First-principles data

When Zn substituting for Al in Nb6PtAl [Pm-3] (1 in 4) is calculated with GAM, the DOS within ~0.4 eV of E_F is 1.202 states/eV per atom.

We ran PBEsol+DMFT on the (010) surface of intermetallic Ca3Co4Ga2 [C2/m] (t_film = 4.1 Å) and found that its largest screened d-shell local moment in the paramagnetic phase is 1.028 μ_B, its maximum instantaneous local moment of a d shell is 1.601 μ_B and its quasiparticle mass renormalization is 3.287.

When a (110)-oriented slab of intermetallic TiAuZn2 (film thickness ~9 Å) is calculated with vdW-DF2, the DOS within ~0.2 eV of E_F is 0.673 states/eV per atom.

We ran AM05 on intermetallic LaY2Sc2 [P4/mbm] (remark: doubtful: it includes the strain energy of another functional's geometry) and found that its formation energy from the elements is 0.11 eV atom⁻¹.

We ran r²SCAN on Hf_Sc in ScAlGe (scandium aluminum germanide) [P4/nmm] (site fraction 1/8) and found that its substitutional energy is 0.32 eV.

When Al3PAs2 [C2] is calculated with HSE, the formation energy from the elements is -0.66 eV atom⁻¹.

We ran r²SCAN on the (100) surface of SrRuSb2 (strontium ruthenium antimonide) [P4/nmm] (t_film = 10.9 Å) and found that its surface energy per unit area is 1.00 J/m^2.

When N_O in lithia [P4_2/mnm] (site fraction 1/8) is calculated with LDA, the substitutional energy is 5.95 eV.

When the (010) surface of Sc3GaN4 [C2/m] (4.7 Å film) is calculated with HSE12+SOC, the conduction band minimum below the vacuum level is 2.41 eV.

We ran GGA-PBEsol on the (010) surface of intermetallic Ir2Ni [Immm] (t_film = 12.9 Å) and found that its DOS within ~0.2 eV of E_F is 1.268 states/eV per atom.

When Sn substituting for Sb (site 2 of 3) in La2AuSb4 [P-4m2] (6.25% Sn) is calculated with r²SCAN (remark: doubtful: differences from other cells or methods may come from unequal k-meshes, smearings or other settings), the a-axis lattice constant is 4.497 Å, the cell parameter along the c axis is 10.12 Å, the doped-site bond distance d_avg, averaged over the 8 nearest neighbours is 3.327 Å and the volumetric strain based on volume per atom is 0.016 %.

We ran GGA-PBEsol on Zn_Ge in GeCu2O4 [C2/c] (site fraction 1/4) (remark: doubtful: it relaxed to a cell whose proportions differ from the given one's by over 8%) and found that its substitutional energy is 2.06 eV.